transition-state theory with Eckart tunneling on PBE0-D3(BJ)//ωB97X-D3(BJ) gives the gas-phase reaction SiCl3(CH2CH2CH3) + Si(NH2)4 → Si(NH2)3(NHSiCl2(CH2CH2CH3)) + HCl (second reactant: a molecular model of an amino group; surface modeled: silicon nitride) (remark: not checked against measurements) a log10 k at 100 °C (high-pressure limit, k in cm³ molecule⁻¹ s⁻¹) of -18.7, a log10 k at 200 °C (high-pressure limit, k in cm³ molecule⁻¹ s⁻¹) of -18.2, a log10 k at 300 °C (high-pressure limit, k in cm³ molecule⁻¹ s⁻¹) of -17.8 and a log10 k at 400 °C (high-pressure limit, k in cm³ molecule⁻¹ s⁻¹) of -17.5. r2SCAN+rVV10 gives Ta adatom on a free-standing 1T-HfSe<sub>2</sub> monolayer with a nearest-neighbour Se divacancy across the layer, one vacancy in the top and one in the bottom face (adatom at its binding site) (remark: this method missed its lab check) an atom-to-midplane distance of the sheet of 1.73 Å.